{"formula": "orthorhombic Al₂YN₃", "sg": "Cmc2₁, no. 36", "case": "uniaxial strain ∥ [010]: +2%", "xc": "DFT-PBEsol", "calculated smallest direct gap [eV]": 2.303}
{"formula": "rhombohedral KGeI₃", "sg": "R3m, no. 160", "xc": "HSE06@PBE", "calculated VBM–CBM gap [eV]": 1.40}
{"formula": "Ta3SbO10", "sg": "Pmm2", "xc": "RPBE", "ΔEf [eV/atom]": -2.22}
{"formula": "rhombohedral NaLi₄F₅", "sg": "R3̄m, no. 166", "xc": "DFT-PBE", "density [g cm⁻³]": 2.621, "mean nearest-neighbor separation [Å]": 2.082, "length of lattice vector a [Å]": 2.958, "lattice constant c [Å]": 36.55, "average distance from the Na site to its 6 nearest neighbors [Å]": 2.247}